Calculated properties

## a free-standing (101) film of 8 cation layers cut from polar orthorhombic (Pca21) HfO2, polar axis c, with 1 × (O replaced by N on the positive face and O replaced by F on the negative face) per 36 Å² cell
r2SCAN+rVV10 results
remark: not checked against measurements
average nearest-neighbour bond length in cation plane 7 starting from the polarisation's positive face: 2.127 Å
average nearest-neighbour bond length in cation plane 8 starting from the polarisation's positive face: 2.046 Å

## m-Hf0.5Zr0.5O2 (-111) slab in vacuum (P21/c, 8 cation layers), Hf planes alternating with Zr planes, no capping or adsorbates
r2SCAN+rVV10 results
remark: not checked against measurements
average bond length d_avg in cation layer 7 counted from the side where the vacuum level is higher: 2.134 Å
average bond length d_avg in cation layer 8 counted from the side where the vacuum level is higher: 2.114 Å